DFT results

rev-vdW-DF2 gives an ordered monolayer of the sulfonic acid C4H10O3S (R-SO3H → RSO3* + ½ H2, R = butyl) on bare Mo(110) (3.58 molecules per nm², 1 per cell) a number of gauche defects in the chains of 0 per cell, an average number of bonds formed with the substrate of 3 per molecule and a bond length ⟨r(O_mol–Mo_surf)⟩ of 2.26 Å. rev-vdW-DF2 gives an ordered monolayer of the thiol C11H24OS (R-SH → RS* + H*, R = 11-hydroxyundecyl, H* on a surface anion) on clean (0001) facet of α-phase Al₂O₃ (3.41 molecules per square nanometre, with 2 in the computational cell) a number of gauche defects in the chains of 0 per cell, an average number of bonds formed with the substrate of 1 per molecule and a bond length ⟨r(S_mol–Al_surf)⟩ of 2.23 Å.